Calculated properties

r2SCAN run on zinc(II) oxide, Cl-In pair (ClO–InZn) finished: pairing energy (Cl_O¹⁺ + In_Zn¹⁺ → (Cl_O–In_Zn)²⁺, > 0 is attractive) = -0.74 eV
HSE06 run on BN [F-43m], vacancy of B next to interstitial H finished: pairing energy (E_F at the VBM, > 0 is attractive) = 3.35 eV, pairing energy (E_F at midgap, > 0 is attractive) = 6.79 eV, pairing energy (neutral pair from neutral constituents, > 0 is attractive) = 7.18 eV
HSE06 run on monoclinic hafnium dioxide, Ca-N pair (CaHf–NO) (remark: the host may rearrange around Ca_Hf(0)) finished: pairing energy (neutral pair from neutral constituents, > 0 is attractive) = 2.57 eV
PBE0 run on monoclinic zirconium oxide [P2₁/c], Cl-vacancy pair (ClO–VZr) (remark: Cl_O–v_Zr can rearrange into a lower defect; v_Zr can rearrange into a lower defect) finished: pairing energy (Cl_O¹⁺ + V_Zr⁴⁻ → (Cl_O–V_Zr)³⁻, > 0 is attractive) = 3.15 eV
r2SCAN run on gallium(III) arsenide, Be-Li pair (Be_Ga–Liᵢ) finished: pairing energy (Be_Ga¹⁻ + Liᵢ¹⁺ → (Be_Ga–Liᵢ)⁰, > 0 is attractive) = 0.31 eV
r2SCAN run on IGZO [P2/m], Sn-vacancy pair (SnIn–VIn), alloy with ordered site occupancy (remark: the host may rearrange around Sn_In–v_In(+1); the host may rearrange around v_In(0)) finished: pairing energy (Sn_In¹⁺ + V_In⁰ → (Sn_In–V_In)¹⁺, > 0 is attractive) = 0.24 eV
HSE06 run on theta-aluminium oxide, Mg-vacancy pair (MgAl–VAl) (remark: Mg_Al–v_Al(+2) can rearrange into a lower defect; the host may rearrange around Mg_Al–v_Al(+2); Mg_Al–v_Al can rearrange into a lower defect; v_Al(+2) can rearrange into a lower defect; the host may rearrange around v_Al(+2)) finished: pairing energy (E_F at the VBM, > 0 is attractive) = 0.59 eV
r2SCAN run on alpha-quartz SiO2 [P3221], interstitial F next to interstitial H (remark: F_i can rearrange into a lower defect) finished: pairing energy (Fᵢ⁰ + Hᵢ¹⁺ → (Fᵢ–Hᵢ)¹⁺, > 0 is attractive) = 0.64 eV, pairing energy (Fᵢ¹⁻ + Hᵢ¹⁺ → (Fᵢ–Hᵢ)⁰, > 0 is attractive) = 2.31 eV, pairing energy (Fᵢ¹⁻ + Hᵢ¹⁻ → (Fᵢ–Hᵢ)²⁻, > 0 is attractive) = -0.44 eV
PBE0 run on bixbyite In2O3 [Ia-3], F on O's site next to Sn on In's site finished: pairing energy (F_O¹⁺ + Sn_In¹⁺ → (F_O–Sn_In)²⁺, > 0 is attractive) = -0.60 eV
HSE06 run on 4H-silicon carbide [P6₃mc], F-N pair (FC–NC) (remark: F_C–N_C(+4) may not be converged) finished: pairing energy (F_C³⁺ + N_C¹⁺ → (F_C–N_C)⁴⁺, > 0 is attractive) = -1.18 eV
HSE06 run on β-silicon nitride [P6₃/m], Al-C pair (AlSi–CSi) finished: pairing energy (Al_Si⁰ + C_Si⁰ → (Al_Si–C_Si)⁰, > 0 is attractive) = 0.93 eV, pairing energy (Al_Si¹⁻ + C_Si⁰ → (Al_Si–C_Si)¹⁻, > 0 is attractive) = 0.17 eV, pairing energy (Al_Si¹⁻ + C_Si¹⁻ → (Al_Si–C_Si)²⁻, > 0 is attractive) = -0.12 eV, pairing energy (Al_Si¹⁻ + C_Si²⁻ → (Al_Si–C_Si)³⁻, > 0 is attractive) = -0.60 eV
PBE0 run on HfSiO4 [I41/amd], N on O's site next to Ti on Hf's site finished: pairing energy (N_O³⁺ + Ti_Hf⁰ → (N_O–Ti_Hf)³⁺, > 0 is attractive) = 1.49 eV, pairing energy (N_O²⁺ + Ti_Hf⁰ → (N_O–Ti_Hf)²⁺, > 0 is attractive) = 0.93 eV, pairing energy (N_O¹⁺ + Ti_Hf⁰ → (N_O–Ti_Hf)¹⁺, > 0 is attractive) = 0.73 eV, pairing energy (N_O⁰ + Ti_Hf⁰ → (N_O–Ti_Hf)⁰, > 0 is attractive) = 0.28 eV, pairing energy (N_O¹⁻ + Ti_Hf⁰ → (N_O–Ti_Hf)¹⁻, > 0 is attractive) = 0.67 eV, pairing energy (N_O¹⁻ + Ti_Hf¹⁻ → (N_O–Ti_Hf)²⁻, > 0 is attractive) = -0.40 eV
HSE06 run on 2H-molybdenum(IV) sulfide, F-Ta pair (FS–TaMo) finished: pairing energy (F_S¹⁺ + Ta_Mo¹⁻ → (F_S–Ta_Mo)⁰, > 0 is attractive) = 0.83 eV, pairing energy (F_S⁰ + Ta_Mo¹⁻ → (F_S–Ta_Mo)¹⁻, > 0 is attractive) = 0.36 eV
r2SCAN run on HZO [Pc], F-Si pair (FO–SiHf), alloy with ordered site occupancy (remark: some electrons of F_O–Si_Hf(-3) may be the host's own; some electrons of Si_Hf(-2) may be the host's own) finished: pairing energy (F_O¹⁻ + Si_Hf²⁻ → (F_O–Si_Hf)³⁻, > 0 is attractive) = 0.82 eV
r2SCAN run on hexagonal La2O3 [P-3m1], N on O's site next to interstitial H finished: pairing energy (N_O¹⁻ + Hᵢ¹⁺ → (N_O–Hᵢ)⁰, > 0 is attractive) = 1.51 eV, pairing energy (N_O¹⁻ + Hᵢ¹⁻ → (N_O–Hᵢ)²⁻, > 0 is attractive) = -0.08 eV
HSE06 run on gallium(III) nitride, C-Li pair (CN–LiGa) (remark: C_N–Li_Ga can rearrange into a lower defect) finished: pairing energy (C_N¹⁺ + Li_Ga⁰ → (C_N–Li_Ga)¹⁺, > 0 is attractive) = 3.13 eV, pairing energy (C_N¹⁻ + Li_Ga¹⁻ → (C_N–Li_Ga)²⁻, > 0 is attractive) = 0.33 eV
HSE06 run on aluminum nitride, C-Si pair (CN–SiAl) (remark: C_N(+5) may not be converged) finished: pairing energy (E_F at the VBM, > 0 is attractive) = -1.06 eV
r2SCAN run on bixbyite yttrium(III) oxide, Al-Ge pair (AlY–GeY) (remark: some electrons of Al_Y–Ge_Y(-3) may be the host's own; some electrons of Ge_Y(-3) may be the host's own) finished: pairing energy (Al_Y⁰ + Ge_Y³⁻ → (Al_Y–Ge_Y)³⁻, > 0 is attractive) = 0.54 eV
HSE06 run on silicon, Au-Ga pair (AuSi–GaSi) finished: pairing energy (E_F at the VBM, > 0 is attractive) = 1.26 eV, pairing energy (E_F at midgap, > 0 is attractive) = 0.67 eV, pairing energy (E_F at the CBM, > 0 is attractive) = 0.16 eV, pairing energy (neutral pair from neutral constituents, > 0 is attractive) = 1.24 eV
HSE06 run on zinc-blende CdTe [F-43m], vacancy of Cd next to a vacancy of Cd (remark: v_Cd–v_Cd(0) can rearrange into a lower defect; the host may rearrange around v_Cd–v_Cd(0); v_Cd–v_Cd can rearrange into a lower defect) finished: pairing energy (E_F at the VBM, > 0 is attractive) = 1.07 eV, pairing energy (E_F at midgap, > 0 is attractive) = 0.21 eV, pairing energy (neutral pair from neutral constituents, > 0 is attractive) = 1.07 eV
HSE06 run on cassiterite (stannic oxide), Zn-H pair (Zn_Sn–Hᵢ) finished: pairing energy (Zn_Sn¹⁻ + Hᵢ¹⁺ → (Zn_Sn–Hᵢ)⁰, > 0 is attractive) = 1.12 eV, pairing energy (Zn_Sn²⁻ + Hᵢ¹⁺ → (Zn_Sn–Hᵢ)¹⁻, > 0 is attractive) = 1.36 eV
HSE06 run on β-Ga2O3 [C2/m], Be on Ga's site next to Ge on Ga's site finished: pairing energy (Be_Ga⁰ + Ge_Ga¹⁺ → (Be_Ga–Ge_Ga)¹⁺, > 0 is attractive) = 0.09 eV, pairing energy (Be_Ga¹⁻ + Ge_Ga¹⁺ → (Be_Ga–Ge_Ga)⁰, > 0 is attractive) = 0.44 eV
HSE06 run on disilicon dinitride oxide [Cmc2₁], B-F pair (BSi–FO) (remark: the host may rearrange around F_O(0)) finished: pairing energy (neutral pair from neutral constituents, > 0 is attractive) = 6.22 eV
PBE0 run on tetragonal germanium oxide, Sb-vacancy pair (SbGe–VGe) (remark: the host may rearrange around Sb_Ge–v_Ge(0); the host may rearrange around v_Ge(-1); v_Ge can rearrange into a lower defect) finished: pairing energy (Sb_Ge¹⁺ + V_Ge¹⁻ → (Sb_Ge–V_Ge)⁰, > 0 is attractive) = 1.09 eV